DFT results

Calculations on monoclinic vanadium dioxyfluoride in C2/c with r2SCAN+U+rVV10 yield an atomic volume of 12.7 A^3/atom.
With r2SCAN+rVV10, we obtain for hexagonal Li₂CaOS in P6₃/mmc an atomic volume of 15.4 A^3/atom.
Calculations on In7AlS8 in Pm with r2SCAN+rVV10 yield an atomic volume of 23.6 A^3/atom.
Calculations on trigonal CaLa₂Al₂TiO₉ in P3c1 with r²SCAN yield an atomic volume of 11.1 A^3/atom.
Calculations on rhombohedral Bi₄PtTe₃ in R3̄m with r2SCAN+D4 yield an atomic volume of 31.7 A^3/atom.
Calculations on tetragonal Mg₈Ag₇Bi in P4/mmm with r²SCAN yield an atomic volume of 19.1 A^3/atom.
Calculations on trigonal RaBe₂As₂ in P3̄m1 with r²SCAN yield an atomic volume of 21.6 A^3/atom.
With r2SCAN+rVV10, we obtain for CsTa4Te6 in P-1 an atomic volume of 32.9 A^3/atom.